Computed values

According to transition-state theory on PBEsol with r²SCAN+rVV10's prefactor, O/Ir(100) (single adatom) (remark: the same calculation in r2SCAN+rVV10 missed its lab check on barriers) has an adatom hop rate per path along the easy diffusion direction at 25 °C of 5.5e+07 s⁻¹, an adatom hop rate per path along the easy diffusion direction at 100 °C of 6.1e+08 s⁻¹, an adatom hop rate per path along the easy diffusion direction at 250 °C of 9.6e+09 s⁻¹ and an adatom hop rate per path along the easy diffusion direction at 400 °C of 4.4e+10 s⁻¹.